Computed values

We ran PBEsol on HSE06 geometries on Sn on Hf's site next to interstitial O in monoclinic HfO2 (P21/c) (charge +1, spin 1/2, about C1 symmetry, nucleus: O with 1 O at 1.37 Å, 2 Hf at 2.16 to 2.26 Å and 1 Sn at 2.40 Å, 1.37 Å from the atom with the most spin) and found that its ¹⁷O isotropic hyperfine coupling constant is -9.13 MHz, its ¹⁷O anisotropic hfi parameter (A∥ − a)/2 is -28.3 MHz, its ¹⁷O CQ is -14.2 MHz and its Voronoi atomic spin population ρ is 0.154 electrons.
When a Co interstitial (Co_{i}) in alpha-Al2O3 (R-3c) (charge +2, spin 3/2, about Ci symmetry, nucleus: O with 4 Al at 1.90 to 2.08 Å and 1 Co at 1.99 Å, 1.99 Å from the atom with the most spin, mean of 4 alike) is calculated with PBEsol on HSE06 geometries, the ¹⁷O isotropic hyperfine coupling constant is -14.7 MHz, the ¹⁷O anisotropic hfi parameter (A∥ − a)/2 is -4.44 MHz, the ¹⁷O CQ is 1.78 MHz and the Voronoi atomic spin population ρ is 0.086 electrons.